Calculated properties

## NaTbP4O12 [P21/c]
r2SCAN results
field gradient Vzz (Na): 0.74 ×10²¹ V/m²
field gradient's asymmetry (Na): 0.78
quadrupole coupling size (Na): 1.85 MHz
highest NQR line (Na): 1.02 MHz

## manganese gallate [Imma, no. 74]
r2SCAN+U shifted to the HSE06 gap results
refractive index at 589 nm (along a): 2.01
refractive index at 589 nm (along b): 2.03
refractive index at 589 nm (along c): 2.03